First-principles data

| Compound | Space group | System | Functional | Remark | Top optical phonon [cm⁻¹] |
|---|---|---|---|---|---|
| trigonal ordered Rb₀.₅K₁.₅NaAs | P3m1, trigonal | - | r2SCAN | without LO-TO splitting | 161 |
| L12 AgCu3 | Pm-3m | on the lattice of PdCu3 | PET-OMAD-S (machine-learned potential) | without LO-TO splitting | 252 |